First-principles data

Q: What does HSE give for a complex of a C atom occupying an O lattice site and an O vacancy defect in m-zirconium(IV) oxide?
A: The net spin moment (charge 0) is 0 μB, the net spin moment (charge -1) is 1 μB and the net spin moment (charge -2) is 0 μB.